Calculated properties

* bismuth monoselenide in P2$_1$/c, No. 14: r²SCAN+D4 average DOS within approximately ±0.2 eV of the Fermi level 0.359 states/eV per atom
* Ga5PSb4 in R3m, on the lattice of In5PSb4: PBE+D3 (remark: doubtful) average DOS within approximately ±0.2 eV of the Fermi level 0.095 states/eV per atom
* Fe$_6$CoPt in P4/mmm, No. 123, +1.6% biaxial strain in the (100) plane, other dimensions held: PBEsol average DOS within approximately ±0.2 eV of the Fermi level 0.630 states/eV per atom, spin polarization near the Fermi level -43.52 %, highest spin moment of any atom 2.732 Bohr magnetons, strain energy per atom 8.794 meV atom⁻¹, average of the two in-plane principal stresses (tension taken as positive) 7.440 GPa
* ScTi2FeO6 in R3: r2SCAN average DOS within approximately ±0.2 eV of the Fermi level 0.230 states/eV per atom, spin polarization near the Fermi level -99.94 %, highest spin moment of any atom 3.629 Bohr magnetons
* SiMoN$_2$ in P4/mmm, No. 123: r2SCAN average DOS within approximately ±0.2 eV of the Fermi level 0.559 states/eV per atom, average v$_F$ 5.951 10⁵ m/s
* aluminum antimonide in P4/mmm, No. 123, on the lattice of GaSb: rVV10 average DOS within approximately ±0.2 eV of the Fermi level 0.504 states/eV per atom
* zirconium ditelluride in P$\bar{3}$m1, No. 164: LDA average DOS within approximately ±0.2 eV of the Fermi level 0.343 states/eV per atom, average v$_F$ 5.348 10⁵ m/s
* PdAuSn$_8$ in C222, No. 21: PBE average DOS within approximately ±0.2 eV of the Fermi level 0.368 states/eV per atom
* SnGe in Fmmm, +4.5% biaxial strain in the (001) plane: PBE average DOS within approximately ±0.2 eV of the Fermi level 0.543 states/eV per atom, average v$_F$ 8.135 10⁵ m/s, strain energy per atom 24.29 meV atom⁻¹, average of the two in-plane principal stresses (tension taken as positive) 2.525 GPa
* ordered Ta$_{0.5}$Nb$_{0.5}$C in R$\bar{3}$m, No. 166, -1.5% biaxial strain in the (0001) plane: LDA average DOS within approximately ±0.2 eV of the Fermi level 0.327 states/eV per atom, average v$_F$ 7.817 10⁵ m/s, average of the two in-plane principal stresses (tension taken as positive) -10.15 GPa
* Pt$_4$PbBi$_2$Sb in Pmm2, No. 25, +1.5% biaxial strain in the (001) plane: PBE average DOS within approximately ±0.2 eV of the Fermi level 0.482 states/eV per atom, average of the two in-plane principal stresses (tension taken as positive) 2.023 GPa
* Fe$_5$Co$_4$Pd in P4/m, No. 83: PBE average DOS within approximately ±0.2 eV of the Fermi level 0.907 states/eV per atom, spin polarization near the Fermi level -69.11 %, highest spin moment of any atom 2.778 Bohr magnetons
* Mo$_2$WN$_3$ in P$\bar{6}$m2, No. 187: PBEsol average DOS within approximately ±0.2 eV of the Fermi level 0.548 states/eV per atom
* CuAuO$_2$ in R$\bar{3}$m, No. 166, at 6 GPa: MS2 average DOS within approximately ±0.2 eV of the Fermi level 0.866 states/eV per atom, average v$_F$ 2.802 10⁵ m/s
* AlB2-type zirconium diboride in P6/mmm, No. 191: PBE average DOS within approximately ±0.2 eV of the Fermi level 0.104 states/eV per atom, direction-averaged ω$_p$ 4.461 eV, in-plane Drude plasma frequency 4.542 eV, intraband plasma energy for polarisation parallel to the c axis 4.293 eV, direction-averaged ρλ 22.73 10⁻¹⁶ Ω m², product of resistivity and electron mean free path in the ab plane 21.87 10⁻¹⁶ Ω m²
* Ge$_2$Si$_5$C in Pmm2, No. 25, +5.4% shear strain between [010] and [001]: GFN1-xTB (tight binding) average DOS within approximately ±0.2 eV of the Fermi level 0.042 states/eV per atom, strain energy per atom 10.52 meV atom⁻¹, shear stress τ 3.136 GPa
* A15 Nb$_3$Si: PBEsol average DOS within approximately ±0.2 eV of the Fermi level 1.249 states/eV per atom
* rock-salt hafnium carbide in Fm$\bar{3}$m, No. 225: r2SCAN average DOS within approximately ±0.2 eV of the Fermi level 0.117 states/eV per atom
* ZrSiCSn, sheet, on the lattice of PbSiCSn: RPBE average DOS within approximately ±0.2 eV of the Fermi level 1.188 states/eV per atom
* ordered GaP$_{0.5}$Sb$_{0.5}$ in R3m, No. 160: r2SCAN (remark: doubtful) average DOS within approximately ±0.2 eV of the Fermi level 0.025 states/eV per atom
* YGa$_3$N$_4$ in Cmmm, No. 65, on the lattice of YSc3N4: r²SCAN+rVV10 (remark: doubtful) average DOS within approximately ±0.2 eV of the Fermi level 0.072 states/eV per atom
* In$_4$N$_2$PSb in Cm, No. 8, +2% biaxial strain in the (001) plane: LDA average DOS within approximately ±0.2 eV of the Fermi level 0.238 states/eV per atom, strain energy per atom 4.814 meV atom⁻¹, average of the two in-plane principal stresses (tension taken as positive) 1.843 GPa
* TiNbN$_2$ in P4/mmm, No. 123: r2SCAN average DOS within approximately ±0.2 eV of the Fermi level 0.466 states/eV per atom, average v$_F$ 7.660 10⁵ m/s, ΔE (vs. P2/m phase) 17.31 meV atom⁻¹
* TaGa in P4/mmm, No. 123: PBEsol average DOS within approximately ±0.2 eV of the Fermi level 0.422 states/eV per atom, average v$_F$ 6.343 10⁵ m/s
* ordered Zr$_{0.5}$Ti$_{0.5}$Cu in Amm2, No. 38, -1.6% biaxial strain in the (100) plane: optB86b-vdW average DOS within approximately ±0.2 eV of the Fermi level 1.242 states/eV per atom, average v$_F$ 1.795 10⁵ m/s
* Sr$_2$FeSeO$_6$ in Fm$\bar{3}$m, No. 225: PBE average DOS within approximately ±0.2 eV of the Fermi level 0.092 states/eV per atom, spin polarization near the Fermi level 47.29 %, highest spin moment of any atom 3.481 Bohr magnetons
* Sc$_2$AgGeN$_4$ in P$\bar{6}$m2, No. 187: r2SCAN (remark: doubtful) average DOS within approximately ±0.2 eV of the Fermi level 0.173 states/eV per atom
* vanadium diselenide, sheet: PBEsol average DOS within approximately ±0.2 eV of the Fermi level 0.645 states/eV per atom, spin polarization near the Fermi level -14.77 %, highest spin moment of any atom 0.374 Bohr magnetons
* Ga$_2$NAs in P3m1, No. 156: PBEsol average DOS within approximately ±0.2 eV of the Fermi level 0.135 states/eV per atom
* Ni$_4$MgPb in P$\bar{6}$m2, No. 187, at 10 GPa: LDA average DOS within approximately ±0.2 eV of the Fermi level 0.620 states/eV per atom
* MgZrRuSn in F$\bar{4}$3m, No. 216: LDA average DOS within approximately ±0.2 eV of the Fermi level 0.450 states/eV per atom, average v$_F$ 3.488 10⁵ m/s
* Mn$_3$RuGe$_4$ in R3, No. 146, at 4 GPa: r2SCAN average DOS within approximately ±0.2 eV of the Fermi level 0.380 states/eV per atom, spin polarization near the Fermi level -16.23 %, highest spin moment of any atom 2.926 Bohr magnetons